HfO2 (space group Pca21), N on O's site next to N on O's site, charge -1, spin 1/2, on the O site with 3 Hf at a mean 2.10 Å and the O site with 4 Hf at a mean 2.18 Å, about C1 symmetry, nucleus: Hf with 6 O at 2.04 to 2.27 Å and 1 N at 2.17 Å, 2.17 Å from the atom with the most spin
functional: DD-PBE0 on HSE06 geometries
remark: this charge is never the stable one; the electron may be partly the host's own
site spin magnetisation (Voronoi-cell integration): -0.005 electrons

HfZrO4 (space group Pc), Mg on Hf's site next to a vacancy of O, polar orthorhombic phase, Hf and Zr in alternate (001) planes, charge -1, spin 1/2, on the O site with 2 Hf and 1 Zr at a mean 2.11 Å, about C1 symmetry, nucleus: Hf with 6 O at 2.01 to 2.23 Å, 3.58 Å from the atom with the most spin
functional: HSE06 hybrid DFT
site spin magnetisation (Voronoi-cell integration): 0.181 electrons
s-projected spin magnetization within the atom's PAW sphere: 0.003 electrons
N$_{p}$↑ − N$_{p}$↓ in the atom's PAW sphere: 0.006 electrons
d-projected spin magnetization within the atom's PAW sphere: 0.067 electrons

bixbyite Y$_{2}$O$_{3}$, Ge$_{Y}$-Ge$_{Y}$ pair, charge +1, spin 1/2, on the Y site with 6 O at a mean 2.28 Å and the Y site with 6 O at a mean 2.28 Å, about C1 symmetry, nucleus: Ge with 3 O at 1.82 to 1.89 Å, part of the defect and with the most spin
functional: r2SCAN on HSE06 geometries
remark: this charge is never the stable one
site spin magnetisation (Voronoi-cell integration): 0.483 electrons

4H-SiC, complex formed by a B atom occupying a C lattice site and a vanadium atom occupying a Si lattice site, 4H polytype, charge -1, spin 1/2, on the quasi-cubic site of C and the quasi-cubic site of Si, about Cs symmetry, nucleus: C with 3 Si at 1.85 to 1.86 Å and 1 V at 1.97 Å, 1.97 Å from the atom with the most spin, mean of 2 alike
functional: r2SCAN on HSE06 geometries
remark: a mean over unlike nuclei or directions; sensitive to the k-mesh
site spin magnetisation (Voronoi-cell integration): -0.003 electrons

AlN, Sc$_{Al}$-Ti$_{Al}$ pair, charge 0, spin 1/2, about Cs symmetry, nucleus: Ti with 4 N at 1.96 to 2.04 Å, part of the defect and with the most spin
functional: PBEsol on HSE06 geometries
site spin magnetisation (Voronoi-cell integration): 0.713 electrons

zinc-blende Si$_{0.5}$Ge$_{0.5}$, point defect Ag$_{Si}$, an ordered alloy, charge 0, spin 1/2, about Cs symmetry, nucleus: Ge with 3 Si at 2.38 to 2.40 Å and 1 Ag at 2.54 Å, with the most spin, mean of 2 alike
functional: PBEsol on HSE06 geometries
remark: not the lowest state that a search found; not HSE06's ground state; may be spin-contaminated; sensitive to the k-mesh
site spin magnetisation (Voronoi-cell integration): 0.151 electrons

hexagonal La2O3 (space group P-3m1), Co on La's site, charge +2, spin 3, about Cs symmetry, nucleus: La with 7 O at 2.32 to 2.69 Å, 5.98 Å from the atom with the most spin
functional: PBEsol on HSE06 geometries
remark: a lower, rearranged state exists; not a gapped ground state in this method
site spin magnetisation (Voronoi-cell integration): 0.011 electrons

GaP, point defect Os$_{Ga}$, charge 0, spin 1/2, about C3v symmetry, nucleus: P with 1 Os at 2.30 Å and 3 Ga at 2.37 Å, 2.3 Å from the atom with the most spin
functional: PBEsol on HSE06 geometries
site spin magnetisation (Voronoi-cell integration): 0.108 electrons